DFT results

[r2SCAN+rVV10] rhombohedral Bi2Te3 (space group R-3m), interstitial Mo (remark: this charge state isn't settled): Bader charge on Mo for defect charge state q = +1 = 0.67 e